Computed values

Task: estimate the HSE06 result for a (101) slab of MnFe2Ni3 (space group P4/nmm) (9.9 Å thin film).
Answer: net moment 2.04 μB/atom

Task: estimate the r2SCAN+D3(BJ) result for a (010) slab of Y3Zn2Si4 (space group C2/m) (8.1 Å thin film).
Answer: work function 4.09 eV

Task: estimate the HSE06 result for a neutral Se vacancy (next to 3 Mo) in WMo3Se4Te4 (space group Pmm2) (24-atom cell).
Answer: calculated widest gap near the Fermi level 0.516 eV and calculated gap between filled and empty levels 0.516 eV

Task: estimate the r2SCAN+D3(BJ)-ATM result for the (010) surface of Ag2AsS3 (space group Imm2) (11.4 Å film).
Answer: density of states within about 0.2 eV of the Fermi level 0.338 states/eV per atom

Task: estimate the TASK result for a (001) slab of AgNO3 (silver(I) nitrate) (space group P21212) (20.4 Å thin film).
Answer: calculated band gap 2.95 eV

Q: What does PBEsol give for Zn substituting for Cu in CaCuO2 (space group P4/mmm) (1 in 8)?
A: The density of states within about 0.4 eV of the Fermi level is 0.162 states/eV per atom.

Task: estimate the r2SCAN result for Ta substituting for Ga in B2 CoGa (space group Pm-3m) (1 in 16).
Answer: density of states within about 0.4 eV of the Fermi level 0.477 states/eV per atom, spin polarisation near the Fermi level 13.55 %, net spin moment of the cell 7.995 μB and largest spin moment on one atom 0.720 μB

Task: estimate the PBEsol result for Ti6Rh7Al16 (space group Fm-3m).
Answer: energy of formation -0.74 eV/atom

Q: What does LDA give for the (11-20) surface of TaCoNiSi3 (space group R3m) (3.9 Å film)?
A: The density of states within about 0.2 eV of the Fermi level is 0.570 states/eV per atom.

Q: What does r2SCAN+SOC give for a (010) slab of LaScC (space group Pmmn) (4.6 Å thin film) (remark: doubtful: it includes the strain energy of another functional's geometry)?
A: The surface energy is 0.94 J/m2.

Task: estimate the PBEsol result for a (111) slab of Na2PdH6 (space group Fm-3m) (8.3 Å thin film).
Answer: ionization energy 5.63 eV

Q: What does r2SCAN give for a (001) slab of Co4Ni5 (space group I4/mmm) (5.2 Å thin film)?
A: The work function is 4.68 eV.

Task: estimate the MACE-MPA-0 (machine-learned potential) result for ordered ZrNi2In0.5Ga0.5 (space group P-3m1).
Answer: bulk modulus 147 GPa

Task: estimate the r2SCAN+D3(BJ) result for a neutral S-site vacancy (site 1 of 3) in TiSn3S6Se2 (space group P-3m1) (36-atom cell, chemical potentials of the pure elements) (remark: doubtful: it includes the strain energy of another functional's geometry).
Answer: defect formation energy 1.83 eV

Q: What does PBEsol give for Se incorporated on the N sublattice in Ti3InN (space group R-3m) (1 out of 7) (remark: doubtful)?
A: The substitution energy is 3.59 eV.

Task: estimate the HSEsol result for Cs2NaFeH6 (space group P-3m1) (remark: doubtful: the run may have ended in a false, metastable or unconverged electronic or spin state).
Answer: calculated band gap 0.00 eV

Task: estimate the r2SCAN result for ordered Co3Si0.5Ge1.5 (space group Cm).
Answer: density of states within about 0.4 eV of the Fermi level 0.469 states/eV per atom and energy of mixing from Co3Si2 and Co3Ge2 in the P-3m1 structure 8.529 meV/atom

Task: estimate the r2SCAN result for neutral Ni on the Ta site in TaNi5 (space group F-43m) (nickel-rich, 24 atoms/cell) (remark: doubtful).
Answer: defect formation energy 1.99 eV

Q: What does PBEsol give for a neutral Hf-on-Sc antisite (site 2 of 4) in MgSc6HfO12 (space group C2) (40-atom cell, from the pure elements) (remark: doubtful: two programs disagree under PBEsol)?
A: The defect formation energy is 1.48 eV.

Q: What does PBEsol give for the (010) surface of La2FeCoCGe2 (space group Cm) (10.1 Å film)?
A: The mean distance to the nearest neighbour is 2.165 Å, the distance between the film's outermost nuclei is 8.209 Å and the shortest distance between two atoms is 1.715 Å.

Task: estimate the rigid-ion Morse (force field) result for ordered Sn0.5Si0.25Ge0.25O2 (space group I-4m2).
Answer: bulk modulus 208 GPa

Task: estimate the N12 result for Li incorporated on the Zn sublattice (4-fold site) in Zn2VO4 (space group Imma) (1 out of 8) (remark: doubtful: it includes the strain energy of another functional's geometry).
Answer: substitution energy -1.03 eV

Task: estimate the r2SCAN result for a neutral Cu-site vacancy in Co7Cu (space group Fm-3m) (32 atoms per supercell).
Answer: density of states within about 0.4 eV of the Fermi level 0.878 states/eV per atom, spin polarisation near the Fermi level -71.63 % and largest spin moment on one atom 1.974 μB

Q: What does PBEsol give for Pb incorporated on the Ga sublattice in Sr5Ga2Al3Sn (space group P-6m2) (1 out of 6)?
A: The substitution energy is 0.07 eV.

Q: What does HSE06 give for Cs2UI4Br2 (space group I4/mmm)?
A: The net moment is 0.22 μB/atom.

Task: estimate the HSE06 result for a (110) slab of LaAgCu (space group C2/m) (7.7 Å thin film).
Answer: density of states within about 0.2 eV of the Fermi level 0.586 states/eV per atom

Task: estimate the TM result for ordered Co4Zn0.5Cd0.5Si3 (space group R3) (remark: doubtful: it includes the strain energy of another functional's geometry).
Answer: energy of formation -0.44 eV/atom

Task: estimate the rVV10 result for Hf2ZrS2Se4 (space group C2/m) (remark: doubtful).
Answer: mean electron mass 0.52 m_e

Q: What does MS-B86bl give for Ti2Nb4Mo8AlAg (space group C2/m) (remark: doubtful: it includes the strain energy of another functional's geometry)?
A: The energy of mixing from TiNb2Mo4Al and TiNb2Mo4Ag in the R-3m structure is -4.462 meV/atom.

Task: estimate the PBEsol result for Hf4VC5 (space group I4/mmm).
Answer: density of states within about 0.2 eV of the Fermi level 0.292 states/eV per atom, shear modulus (Hill average) 190.8 GPa, Young's modulus (Hill average) 457.9 GPa, elastic constant C11 499.3 GPa, elastic constant C12 154.1 GPa and elastic constant C13 104.2 GPa

Q: What does HSE06 give for Ti incorporated on the In sublattice (6-fold site) in ordered Mg0.5Cd0.5In2O4 (space group C2/m) (1 out of 8) (remark: doubtful: it includes the strain energy of another functional's geometry)?
A: The substitution energy is -3.45 eV.

Q: What does r2SCAN give for Ge substituting for Sn (site 3 of 3) in Mg6Sn5Bi (space group C2/m) (1 in 10)?
A: The density of states within about 0.4 eV of the Fermi level is 0.379 states/eV per atom.